pre-reaction complex of the gas-phase protonolysis Ta(N(CH₃)₂)5 + HCOOH → Ta(N(CH₃)₂)4(HCOO) + HN(CH₃)₂, 2S+1 = 1; ωB97X-D3(BJ); entropy at 298 K and 1 bar relative to the separated reactants: -172.2 J/(mol K); total Hirshfeld charge on the first reactant's atoms: 0.11 e
InAs (indium arsenide) [F-43m], cleavage along the (100) plane, cleaved between atomic layers 1.53 Å apart, one surface In-terminated and the other As-terminated; HSE06 on r2SCAN geometries (remark: not checked against measurements; the clean faces are a reconstruction, which may need heat to form; may depend on the slab's thickness); relaxed work of separation (both faces together, in the 1×1 cell): 2.65 J/m²
reaction Al(CH3CH(CH2)CH3)3Cl* + TiCpCl2* → Al(CH3CH(CH2)CH3)2Cl* + Ti(CH3CH(CH2)CH3)CpCl2* on Al-terminated Al3Ti(110); harmonic transition-state theory on RPBE//rev-vdW-DF2 (remark: an adsorbate's ring lies on the surface, and has nearly left its metal; further bonds break past the saddle); log10 of the backward rate constant in s⁻¹ (300 °C, per site at unit coverages): 2.6
rhombohedral perovskite lanthanum aluminate, N–vacancy defect pair (N_O–v_Al), charge +2, C1 symmetry, local vibrational mode: the 2nd highest of 3 found about its light atoms, an asymmetric O-N-O stretch; HSE06 at r2SCAN's lattice (remark: its lab check passed, but had no case like this); harmonic wavenumber: 1334 cm-1
F-doped 2H-WSe₂ (P63/mmc) with 2.08% of Se sites substituted (6.7×10²⁰ cm⁻³), no SOC, bulk layered, periodic neutral dopants at the undoped r2SCAN+rVV10 lattice constants, m site; LAK on r2SCAN+rVV10 geometries (remark: not checked against measurements; another form is close in energy, and other methods may prefer it; other states lie between the host-like edges); theoretical change in the band gap on doping (between the host-like band edges): 0.015 eV
(110) face of GaSb with no adsorbed species, recoil ejection of Sb from the surface, single trajectory, topmost Sb bonded to 3 Ga atoms of the slab and given 7.927 eV of kinetic energy along the outward normal, 1.58 nm² supercell, T = 0 K; r2SCAN molecular dynamics; kinetic energy of the Sb along the normal (at 159.54 fs): 0.98 eV; kinetic energy of the Sb along the normal (at 207.54 fs): 0.70 eV
Si2CN4 [Aea2], Au on Si's site, with the pure elements as reservoirs; rev-vdW-DF2 with HSE06 band edges (remark: not converged with the cell's size; not checked against measurements); formation energy with Fermi level in mid gap: 7.60 eV; most stable charge with Fermi level in mid gap: -2 e
α-cristobalite SiO₂(101) with single silanols (one OH per surface Si) at 4.9 per nm², reaction O-SiMe2Cl* + O3 → O-SiMeCl(OOOMe)* (oxidant's insertion; following O-H* + SiMe2Cl2 → O-SiMe2Cl* + HCl; the grafted Si is bonded to one O of the surface), 1.63 nm² surface cell; ωB97M-V//r2SCAN+rVV10 (remark: not checked against measurements); adsorption energy before reaction (negative if bound): -0.08 eV; reaction energy (from the separated reactants to the product): -3.03 eV; reaction energy (from the separated reactants to the product, at the best site found): -3.13 eV
HfSiO₄ (hafnium silicate) [I4₁/amd], Al–P defect pair (Al_Si–P_Si), charge +1, spin 1/2, about Cs symmetry, nucleus: P with 4 O at 1.54 Å, part of the defect, 5.23 Å from the atom with the most spin; hybrid DFT (HSE06); net spin on the atom (in its Voronoi cell): 0.000 electrons
amorphous In-Zn oxide (In:Zn = 1:5), Zn atom (bonded to 4 O at 1.96 to 2.06 Å), defect-free, quenched sample 6; LAK on r2SCAN geometries (remark: such values missed their lab check; a learned potential made the glass); quadrupole coupling C_Q of ⁶⁷Zn: 20.2 MHz
the reaction Al(CH3)3* → Al(CH3)2* + CH3* on Mo(321) precovered with 7.2 CH3 per nm², 1.11 nm² cell; harmonic transition-state theory on optB88-vdW//rev-vdW-DF2 (remark: the same calculation in rev-vdW-DF2 missed its lab check on clean surfaces' barriers; it may split as it lands; the saddle has no imaginary mode on a rigid slab; the layer rearranges into a higher form than its reference, and a lower one may exist; the search may have missed a lower arrangement of the layer; may be too fast, as any rise to the separated fragments isn't counted); log10 of the forward rate constant in s⁻¹ (200 °C): -1.3; log10 of the forward rate constant in s⁻¹ (300 °C): 0.6; log10 of the forward rate constant in s⁻¹ (400 °C): 1.9
gaseous ZnMe(OPh), name: methyl(phenoxo)zinc; binary-encounter-Bethe (BEB) theory on G0W0 levels//ωB97X-D3(BJ) (remark: not checked against measurements); total electron-impact ionization cross section at 8 eV: 0.0103 Å²; total electron-impact ionization cross section at 10 eV: 0.576 Å²; total electron-impact ionization cross section at 12 eV: 1.53 Å²; total electron-impact ionization cross section at 15 eV: 3.77 Å²; total electron-impact ionization cross section at 20 eV: 8.15 Å²; total electron-impact ionization cross section at 30 eV: 14.6 Å²
aluminum substituted on an Si site at the coincidence interface of tetragonal MoSi₂(110) with Si-terminated 3C-polytype SiC(111), solute coverage 1 atom per 0.71 nm², 4:9 coincidence cell, 0.1° rotation, SiC strained -2% and -2.3%; DFT (r2SCAN) (remark: this method missed its lab check; an idealized interface, with no sites tried inside the SiC); Rice-Wang change in the work of separation per solute atom (negative if embrittling) (solute on the MoSi2 fracture surface): -0.20 eV; change in the work of separation per area (solute on the MoSi2 fracture surface): -0.05 J/m²
gallium dangling bond back-bonded to three N atoms with an H atom added, near the interface of HfO₂ on GaN(0001), HfO₂/GaN interface 1, gallium-polar (0001) orientation of the GaN, 0.7 Å into the GaN; hybrid DFT (HSE06) (remark: one site in one model; a lower structure may be missing; a form with H as a separate proton is probably lower; not checked against measurements); binding energy (positive if bound) relative to a free H atom (charge 0 before and after): 3.48 eV; binding energy (positive if bound) relative to a free H atom (Fermi level at the VBM of GaN): 0.60 eV
the gas-phase dissociative ionization e⁻ + Mn(iPr-amd)2 → Mn(iPr-amd) + iPr-amd⁺ (rearranged) + 2 e⁻, iPr-amd: N,N'-diisopropylacetamidinato; ωB97M-V//ωB97X-D3(BJ) (remark: not checked against measurements); thermochemical threshold energy at 0 K: 9.71 eV
gas-phase dissociative ionization e⁻ + Cr(CO)4(NMe3) → Cr(CO)3(NMe3) + CO⁺ + 2 e⁻; r2SCAN-D4//ωB97X-D3(BJ) (remark: not checked against measurements); thermochemical threshold energy at 0 K: 15.47 eV